crystal & symmetry & functional & density [g/cm³] & energy above competing phases [meV/atom] & cohesive energy [eV/atom] & states at Fermi level [per eV per atom] \\
\hline
rhombohedral Al2CoFe7Si6 & R-3m & DFT (r2SCAN) & 6.74 & 12 & 4.86 & 0.12 \\
Zr3TaC4 & Pm-3m & DFT (r2SCAN) & 8.35 & 26 & 7.87 & 0.20 \\